[PBE0] antifluorite K₂O (Fm3̄m, #225), F on the O site, 1/8 substitution (remark: doubtful: the moment doesn't fit the electron count, so bands are partly filled on this k-mesh): calculated widest gap near the Fermi level = 2.340 eV, calculated gap between filled and empty levels = 0.000 eV, net spin moment of the cell = 0.750 μB, largest spin moment on one atom = 0.011 μB
[PBE+D3(BJ)] CuZnAl₄ (100) surface (I422, #97), 9.1-Å-thick slab (remark: doubtful: it includes the strain energy of another functional's geometry): surface energy = 1.46 J/m2
[DFT (PBE)] Cs2HfCl6 (Fm-3m), (111) surface, 17.8 Å film: ionization potential = 6.80 eV
[DFT (PBE)] cubic Laves phase Au₂Bi, neutral Bi vacancy, 24-atom host supercell: mean outward shift of the defect site's first shell of neighbours = -0.051 Å, largest shift of a host atom = 0.118 Å
[DFT (r2SCAN)] α-Hf: density of states within about 0.2 eV of the Fermi level = 0.649 states/eV per atom, mean Fermi velocity = 4.656 10⁵ m/s
[DFT (PBE)] AgBiCrMoO₈ (I4̄, #82): formation energy = -1.55 eV/atom
[SevenNet-0+D3(BJ) (machine-learned potential)] ordered Ca₀.₅Ba₀.₅S (112̄0) surface (R3̄m, #166), 6.3-Å-thick slab: surface energy = 0.95 J/m2
[PW91] InBi (100) surface (P4/nmm, #129), 5.0-Å-thick slab: work function = 4.05 eV
[DFT (PBE)] HfCoNiSi2 (I-4m2), (100) surface, 5.6 Å film: magnetic moment = 0.07 μB/atom
[DFT (r2SCAN)] BaSrTiSnO₆ (I4̄, #82): formation energy = -2.94 eV/atom
[DFT (PBE)] spinel MgIn2O4 (Fd-3m): lattice constant a = 9.051 Å, density = 5.696 g/cm³, mean distance to the nearest neighbour = 2.096 Å, mean distance from Mg to its 4 nearest neighbours = 2.049 Å [experimental value: a = 8.83 Å (H1_1 (spinel type), diffraction)]
[DFT (PBE)] ScTaO₄ (001) surface (C2/m, #12), 19.5-Å-thick slab (remark: doubtful: it includes the strain energy of another functional's geometry): surface energy = 0.49 J/m2
[DFT-LDA] ordered Hf₂Zr₀.₅Ti₀.₅N₂ (Pm, #6): density of states within about 0.4 eV of the Fermi level = 0.465 states/eV per atom
[PET-MAD-S 1.6 (machine-learned potential)] MgLu (P6̄m2, #187): formation energy = 0.06 eV/atom
[DFT (PBE)] breithauptite (NiSb), (101̄0)-oriented surface, 13.8-Å-thick slab: work function = 4.53 eV
[DFT (PBEsol)] chalcopyrite AgGaTe₂: lattice constant a = 6.306 Å, lattice constant c = 12.00 Å [experimental value: a = 6.29, c = 11.95 Å (chalcopyrite, 298 K)]
[DFT (PBEsol)] TaWSi₄ (C2/m, #12), neutral Si vacancy (next to 5 Si, 3 Ta and 2 W), 36-atom host supercell, chemical potentials taken from the elemental phases: formation energy = 3.23 eV
[DFT (PBEsol)] half-Heusler YAuPb (110) surface, 7.1-Å-thick slab: work function = 4.09 eV
[PET-MAD-S 1.6 (machine-learned potential)] PtAu₂Cu₉ (P3̄m1, #164): formation energy = -0.08 eV/atom
[DFT (PBE)] L12 Pd₃Sn (111) surface (Pm3̄m, #221), 9.3-Å-thick slab: work function = 4.73 eV
[DFT (PBE)] In2Al3As4Sb (R3m): elastic constant C33 = 110.1 GPa, elastic constant C44 = 26.69 GPa
[PET-OMat-S (machine-learned potential)] Au₄Ag (R3̄m, #166): lowest optical phonon at the zone centre (negative if imaginary) = 25.30 cm⁻¹
[DFT (PBEsol)] MoP (P6̄m2, #187): density of states within about 0.2 eV of the Fermi level = 0.384 states/eV per atom, mean Fermi velocity = 6.289 10⁵ m/s
[PET-OMat-S (machine-learned potential)] CdZnO2 (P3m1), Ag substituting for Cd (site 2 of 2), 1 in 8: substitution energy = 2.66 eV